- the reaction CH3CH(CH3)CH2CH(CH3)CH3* → CH3CH(CH3)CH2C(CH3)CH3* + H* on Ru(10-15): rev-vdW-DF2 (remark: not checked against measurements) ΔE of reaction with adsorbates at infinite separation -0.17 eV
- reaction AlH* → Al* + H* on Al-terminated θ-CuAl2(001): r²SCAN+rVV10//rev-vdW-DF2 (remark: this method puts whole depositions too far uphill) ΔE of reaction with adsorbates at infinite separation 0.09 eV
- the reaction Mo(PF)F2* → Mo(PF)F* + F* on Mo(110): optB88-vdW//rev-vdW-DF2 (remark: this method puts whole depositions too far uphill) ΔE of reaction with adsorbates at infinite separation -0.30 eV
- the reaction Ti(HI)(NH)* → Ti(NH)* + HI* on N/Ti-terminated TiN(100): RPBE//rev-vdW-DF2 (remark: this method puts whole depositions too far uphill) ΔE of reaction with adsorbates at infinite separation 0.61 eV
- reaction Ir(MeCp)(chd)* + O* → Ir(cyclo[CH2CHCHCHCHCH])(MeCp)* + OH* on Ir(211), chd: 1,3-cyclohexadiene: RPBE//rev-vdW-DF2 (remark: this method puts whole depositions too far uphill; a pose with a barely broken bond is lower) ΔE of reaction with adsorbates at infinite separation -0.97 eV
- SiBr3CH3* dissociation to SiBr2CH3* + Br* over Si-terminated TiSi(210) (lattice constants b < c < a): optB88-vdW//rev-vdW-DF2 (remark: not checked against measurements) ΔE of reaction with adsorbates at infinite separation -1.64 eV
- Si0.5Ge0.5(100)(2×1) with one F per dimer atom, etch step (*Ge)SiF3 + *Ge-F → *Ge + *Ge + SiF4(g) (SiF4 leaving, with a neighbour's F; once the site has reacted with 2 F2), Si site, starting bonds (Å): F 1.56, F 1.59, F 1.59, Ge 2.36, cell 1.22 nm²: HSE06-D3(BJ)//r²SCAN+rVV10 with a ωB97M-V cluster correction (remark: r2SCAN+rVV10 missed its lab check on desorption; one random arrangement of the alloy) ΔE_rxn (to separated products) -0.03 eV, product desorption energy 0.44 eV
- amorphous Ta2O5 with 4.7 OH/nm², reaction aniline → NHPh* + H* (by N-H scission), simulation cell cross-section 1.27 nm²: optB88-vdW//r²SCAN+rVV10 (remark: not checked against measurements; one patch of a glass that a learned potential made; the slab has a lower form) ΔE, separated reactants → adsorbed products -0.61 eV
- SiHF_ads → SiH_ads + F_ads on silicon-terminated NbSi2(10-12): RPBE//rev-vdW-DF2 (remark: not checked against measurements; the surface itself rearranges) ΔE of reaction with adsorbates at infinite separation -0.08 eV
- amorphous Al2O3 with 7.2 OH/nm², reaction [C3H7O]* + MoO2Cl2 → Cl* + [C3H7O]MoO2Cl at a full inhibitor layer of isopropanol (bound by iPrOH + OH* → C3H7O* + H2O; 3.6 per nm²), simulation cell cross-section 1.11 nm²: rev-vdW-DF2//r²SCAN+rVV10 (remark: not checked against measurements; one patch of a glass that a learned potential made; the slab has a lower form) reaction energy from the separated reactants to the separated products 0.41 eV
- HCHO(a) → HCO(a) + H(a) on the (110) face of CsCl-prototype RuSi terminated by both Ru and Si: r²SCAN+rVV10//rev-vdW-DF2 (remark: not checked against measurements) ΔE of reaction with adsorbates at infinite separation 0.09 eV
- cleavage of oxygen from surface-bound WOI2, with WI2 and O both staying adsorbed, on tetragonal WSi2(112) terminated by silicon: r²SCAN+rVV10//rev-vdW-DF2 (remark: this method puts whole depositions too far uphill; the surface itself rearranges) ΔE of reaction with adsorbates at infinite separation -0.68 eV
- β-Si3N4(0001) with 6.0 OH/nm² and 6.0 NH/nm², reaction O-[C3H9Si]* + MoCl5 → O-MoCl4* + [C3H9Si]Cl at a full inhibitor layer of (dimethylamino)trimethylsilane (bound by SiMe3(NMe2) + H* → SiC3H9* + C2H7N; 2.0 per nm²), simulation cell cross-section 1.50 nm²: optB88-vdW//r²SCAN+rVV10 (remark: not checked against measurements; the separated products may be too high; the slab has a lower form) reaction energy from the separated reactants to the separated products 0.27 eV
- amorphous AlN, reaction Al-N + NH3 → Al-NH2 + H-N of one molecule with one Al-N bond, mean over 3 typical bonds: r²SCAN on r²SCAN+rVV10 geometries (remark: the same calculation in r2SCAN+rVV10 missed its lab check on reaction energies; a learned potential made the glass; the search is unsure in glasses with a metal; many such bonds gave no path; at some sites the attacked bond doesn't fully break; at some sites it includes a lasting rearrangement of the glass) E(product) − E(empty glass) − E(free molecule) 2.51 eV
- Mo(NH2)F3* → Mo(NH2)F2* + F* on the Mo/N-terminated β-Mo2N(001) surface: rev-vdW-DF2 (remark: this method puts whole depositions too far uphill) ΔE of reaction with adsorbates at infinite separation 0.37 eV
- reaction cyclo[CH2CH2CH2CH2CHCH]* → cyclo[CH2CH2CH2CHCHCH]* + H* on Al-terminated γ-TiAl(110): RPBE//rev-vdW-DF2 (remark: not checked against measurements) ΔE of reaction with adsorbates at infinite separation 0.18 eV